{"formula": "hexagonal perovskite Nb4Ba5O15", "xc": "r2SCAN", "density [g/cm³]": 6.24, "energy above competing phases [meV/atom]": -42, "cohesive energy [eV/atom]": 6.48}
{"formula": "Cu4B4TeSe7", "sg": "P1", "case": "(001) surface plane", "xc": "r2SCAN", "surface energy [J/m²]": 0.29}
{"formula": "AuZn2InSb8", "sg": "P21", "case": "temperature: 300", "xc": "Boltzmann equation in r2SCAN", "mean lattice thermal conductivity at 300 K by the Boltzmann equation in r2SCAN [W/(m K)]": 2.58, "lattice thermal conductivity in its worst direction at 300 K by the Boltzmann equation in r2SCAN [W/(m K)]": 2.40, "ratio of the best direction's lattice thermal conductivity to the worst's at 300 K by the Boltzmann equation in r2SCAN": 1.17, "mean width of the phonons, as a share of their frequency, at 300 K by the Boltzmann equation in r2SCAN [%]": 1.49, "share of the lattice thermal conductivity that is tunnelling between modes at 300 K by the Boltzmann equation in r2SCAN [%]": 2.88}
{"formula": "MgLu3As3Te", "sg": "I-43m", "xc": "HSE06", "remark": "without spin-orbit coupling", "calculated band gap [eV]": 0.13}
{"formula": "HgTaO3", "sg": "P41212", "xc": "r2SCAN", "volume [Å³ per atom]": 14.9}
{"formula": "Ga4CdON4", "sg": "Cmc2_1", "xc": "r2SCAN", "formation energy [eV per atom]": -0.73}
{"formula": "Fe6Si6H", "sg": "P2_1", "xc": "r2SCAN", "largest atomic moment [μB]": 1.47, "magnetisation [T]": 0.45, "size of the spin polarisation at Fermi level [%]": 42, "lead of parallel spins over the best other order [meV per magnetic atom]": 8}
{"formula": "α-MnS", "xc": "r2SCAN+rVV10", "lowest optical vibration at Γ [cm⁻¹]": 186}